At the DFT (LDA) level, CoPdNi₄ (C2/m, No. 12) shows a density of states within about 0.4 eV of the Fermi energy of 1.418 states/eV per atom, a spin polarisation in the vicinity of the Fermi level of -64.10 % and a highest spin magnetic moment among all atomic sites of 1.740 Bohr magnetons.

According to DFT (LDA), a neutral B interstitial in YNiGe (Pnma, No. 62) (24-atom cell, from the pure elements) (remark: doubtful: it includes the strain energy of another functional's geometry) has an energy of formation of 0.84 eV.

At the SevenNet-l3i5 (machine-learned potential) level, Cl substituting for O in Ca3ZnO (R-3m) (1 in 7) shows a substitution energy of 2.95 eV.

At the r2SCAN+SOC level, W substituting for Ca in CaMgY2 (P4mm) (1 in 8) shows a density of states within about 0.4 eV of the Fermi energy of 1.147 states/eV per atom.

At the LAK level, the (112̄0) face of AlBN₂ (R3m, No. 160) (8.5 Å film) (remark: doubtful: it includes the strain energy of another functional's geometry) shows a specific surface energy of 1.29 J/m2.

At the DFT (PBEsol) level, the (001) face of LaTaO₄ (I4₁/a, No. 88) (11.5 Å film) shows a computed bandgap of 4.19 eV.

At the DFT (r2SCAN) level, Mg₃ScZn₈ (P3m1, No. 156) shows a density of states within about 0.4 eV of the Fermi energy of 0.326 states/eV per atom.

At the PET-MAD-S 1.6 (machine-learned potential) level, TaMo₂N₃ (P3̄1m, No. 162) (remark: without LO-TO splitting) shows a highest phonon wavenumber at q = 0 (without LO–TO splitting) of 530 cm⁻¹.

According to r2SCAN+D3(BJ), Cl substituting for Se (site 3 of 4) in SiSe2 (P21/c) (1 in 32) has a lattice constant a of 6.367 Å, a cell parameter along the b axis of 16.94 Å, a lattice parameter c of 6.265 Å, a ⟨d⟩ from the doped site to its 2 NNs of 2.601 Å and a relative change in mean atomic volume of 1.494 %.

According to HSE03, a Ga dopant on an Al site (site 3 of 4) in NbMoCoAl₉ (P312, No. 149) (1 in 27) has a density of states within about 0.4 eV of the Fermi energy of 0.443 states/eV per atom.

At the hybrid DFT (HSE06) level, In₃AlSb₄ (C2, No. 5) shows a computed maximum bandgap in the neighbourhood of the Fermi energy of 0.719 eV and a computed occupied-unoccupied gap of 0.719 eV.

According to DFT (PBEsol), a neutral Ba vacancy in Ba₂MgGa₄Al₃ (P4̄m2, No. 115) (30-atom cell, from the pure elements) has an energy of formation of 3.43 eV.

According to r2SCAN+SOC, a Lu dopant on a Nb site in delta′-NbN (1 in 18) has a density of states within about 0.4 eV of the Fermi energy of 0.258 states/eV per atom.

At the optB86b-vdW level, Sn₂HgSeTe₂ (C2, No. 5) shows a density of states within about 0.4 eV of the Fermi energy of 0.392 states/eV per atom.

At the HISS+SOC level, the (110) face of Bi₂SeO₆ (Ccce, No. 68) (5.3 Å film) shows a computed bandgap of 4.59 eV.

At the r2SCAN+SOC level, a Cl dopant on a C site in Ti₂W₄CN₅ (P3m1, No. 156) (1 in 4) (remark: doubtful: it includes the strain energy of another functional's geometry) shows a substitution energy of 2.02 eV.

At the hybrid DFT (HSE06) level, the (100) surface of Ba2CaReO6 (I4/m) (5.9 Å film) shows a computed bandgap of 0.00 eV.

At the DFT (PBEsol) level, Au substituting for Ru (site 1 of 2) in PtRu2NiGe4 (Pm) (12.5% Au) (remark: doubtful: the moment doesn't fit the electron count, so bands are partly filled on this k-mesh) shows a total magnetization of the cell of 0.850 Bohr magnetons and a highest spin magnetic moment among all atomic sites of 0.225 Bohr magnetons.

According to DFT (PBEsol), a neutral Mg vacancy in Mg₂Rh₅CoB₂ (P4/mbm, No. 127) (40-atom cell, from the pure elements) has an energy of formation of 3.17 eV.

According to DFT (r2SCAN), a neutral Mn vacancy in MnNi₅P (P4/mmm, No. 123) (28-atom cell) has an average outward relaxation of the first-neighbor shell around the defect of -0.045 Å and a maximum displacement of a host atom from its unrelaxed position of 0.067 Å.

At the DFT (LDA) level, neutral antisite In on the As sublattice (site 1 of 2) in In₄NAs₂Sb (R3m, No. 160) (32-atom cell) shows a density of states within about 0.4 eV of the Fermi energy of 0.191 states/eV per atom.

At the PET-OMAD-S (machine-learned potential) level, Mg₂InY₃Zn₃ (Amm2, No. 38) shows a bulk modulus B_0 of 58 GPa.

At the DFT (r2SCAN) level, a Re substitutional in face-centered cubic Ag (1 in 27) (remark: doubtful) shows a substitution energy of 3.42 eV.

At the r2SCAN+SOC level, the (010) face of Sc₄BBr₃Cl₂ (C2/m, No. 12) (5.4 Å film) shows a density of states within about 0.2 eV of the Fermi energy of 0.658 states/eV per atom.